DFT-PBE gives NaTi2CAs (P4mm) (remark: doubtful) a density of electronic states g(E) within roughly 0.2 eV on either side of the Fermi level of 0.424 states/eV per atom.
PBE+D3(BJ) gives In3GaTe2Se2 (P3m1, no. 156) ((0001) plane strained biaxially by +1%) a lattice parameter a of 4.171 Å, a length of lattice vector c of 16.60 Å, a ρ_calc of 5.493 g/cc, a ⟨dNN⟩ of 2.694 Å, a smallest first-neighbour distance of gallium of 2.621 Å and a maximum first-shell bond length around gallium of 2.706 Å.